Computed values

According to EAM (force field), Ag2Pt3 in No. 166 has a mean atomic volume of 15.3 A^3/atom.